Simulation summary

Task: estimate the VASP (tuned hybrid, single points) result for a hole in corundum In2O3 at strains of −2.5% and +2%.
Answer: self-localisation energy 0.304 eV, polaron hopping barrier 0.248 eV and optical detrapping energy 1.54 eV